{"compound": "Li6SiWO8", "space_group": "Pm, monoclinic", "method": "r2SCAN", "calculated electronic band gap [eV]": 3.65}
{"compound": "Ti6ZnSn", "space_group": "P-6m2, hexagonal", "system": "(11-20) in-plane biaxial strain of -0.5%", "method": "PET-OMAD-S (machine-learned potential)", "E_strained − E_unstrained [meV atom⁻¹]": 0.654, "mean in-plane stress (negative in compression) [GPa]": -1.050}